First-principles data

1. ordered Hf0.5Zr0.5O2 in P21, Be_Hf defect, ordered phase of the alloy: DFT-r2SCAN (remark: this charge state isn't settled) beryllium Bader net charge at a total defect charge of +4 1.76 e, beryllium Bader net charge at a total defect charge of +2 1.77 e, beryllium Bader net charge at a total defect charge of +1 1.76 e
2. ordered AlSb0.75As0.25 in P-43m, Be_Al defect, ordered phase of the alloy: r2SCAN+rVV10 beryllium Bader net charge at a total defect charge of -1 1.51 e